DFT results

Task: estimate the r2SCAN+rVV10 result for the band of the rock of CH3 bonded to N (mixed with the antisymmetric N-C stretch of CH3 bonded to N; the 2nd highest in wavenumber of 3 such; one mode per cell) at the reacting site before the step O-Hf(C5H5)(NMe2)(OH)* + H2O → O-Hf(C5H5)(OH)2* + HNMe2 (earlier: HfCp(NMe2)3 binds at O-H and loses NMe2 as HNMe2, then H2O replaces the grafted group's NMe2 with OH, releasing HNMe2) on α-cristobalite SiO2(101) with 4.9 single silanols per nm² (1.6 nm² cell).
Answer: share of the assigned vibration in the band 72 %